DFT results

Q: What does HSE06 + transition-state theory with r2SCAN prefactors give for H_i in a-In-Ga-Zn-O (In:Ga:Zn = 2:1:1) (171-atom cell, configuration 1) (remark: a learned potential made the glass; the activation energy is too high, to judge by measurements)?
A: The log10 D0 (cm²/s), q = +1, 100–400 °C is -1.3.

Q: What does hybrid DFT (HSE06) give for H interstitial defect in amorphous InGaZnO4 (averaged across 10 sites, 2 In around each site, EF = Ec, μ referenced to ½E(H2)) (remark: a learned potential made the glass; not checked against measurements)?
A: The formation energy in charge state -1 (hydride configurations only for charge -1) is 1.05 eV.

Task: estimate the r2SCAN on r2SCAN+rVV10 geometries result for a surface O atom (bonded to 2 Hf, and to B of the adsorbate; 0.2 Å above the adsorbate-free surface's top heavy atom) beside reacted B2H6 (split into BH2 (on Hf and O) and BH4 (on Hf)) on clean m-HfO2(001) (surface concentration Γ = 0.95 nm⁻²) (remark: the surface is metastable, as it has a lower form; other products may be lower).
Answer: net Bader charge of the oxygen atom in the ground state -1.48 e and Q_Bader of O (final state, incl. core-hole charge) -0.87 e

Q: What does r2SCAN+rVV10 give for the band of the Hf-O stretch of O bonded to Hf and Zn (mixed with the motion of the slab's own bonds; one mode per cell) at the reacting site after the step Hf-O-H* + ZnEt2 → Hf-O-ZnEt* + C2H6 (earlier: HfCl4 binds at O-H and loses Cl as HCl, then H2O replaces the grafted group's Cl with OH, releasing HCl (three times)) on (101) surface of α-cristobalite SiO2 with 4.9 Q³ silanols/nm² (in-plane cell area of 1.6 nm²) (remark: the product may have lower forms; less sure, as it couples to atoms that were held)?
A: The assigned motion's contribution to the vibrational band is 45 %.

Q: What does LAK on r2SCAN geometries give for a Zn atom (bonded to 4 O; 3.46 Å from the defect) at interstitial H (charge -1; as a hydroxyl; nearest metals Ga at 2.3 Å, Zn at 2.5 Å, In at 2.6 Å, In at 2.8 Å and Zn at 2.8 Å) in amorphous In-Ga-Zn oxide (In:Ga:Zn = 3:1:2) (remark: such values missed their lab check; a learned potential made the glass; it may ionize in a larger cell; metals trap two of the electrons, and in HSE06 such forms are almost never as stable as charge +1)?
A: The ⁶⁷Zn quadrupolar coupling constant C_Q is 12.7 MHz.

Q: What does DFT (r2SCAN) give for vacancy-mediated K diffusion in trigonal tantalum heminitride [P-31m] (substitutional on the Ta site, paired with V_Ta) (remark: not checked against measurements)?
A: The solute–vacancy binding enthalpy at 0 K (positive when the pair is bound) is 1.62 eV.

Task: estimate the r2SCAN+rVV10 result for the band of the C-H stretch of CH3 bonded to N (the 2nd highest in wavenumber of 4 such; 4 modes per cell) at the reacting site after the step Ti(NMe2)4 → Ti(NMe2)3* + NMe2* on pristine Ru(0001) slab (in-plane cell area of 1.0 nm²) (remark: such values missed their lab check in r2SCAN+rVV10; the product may have lower forms).
Answer: harmonic frequency ω of the band's lowest-frequency mode 2940 cm⁻¹ and upper end of the band's harmonic frequency range 2968 cm⁻¹

Q: What does DFT (r2SCAN) give for Be on Si's site next to interstitial O in 4H-SiC [P63mc] (4H polytype, charge 0, Cs symmetry, atom: the defect's Be, with 1 O and 2 C as neighbours)?
A: The Einstein frequency along the stiffest axis (all other atoms fixed) is 920 cm⁻¹, the Einstein wavenumber along the intermediate principal axis (all other atoms fixed) is 787 cm⁻¹ and the lowest vibrational wavenumber from the single-atom partial Hessian (all other atoms frozen) is 417 cm⁻¹.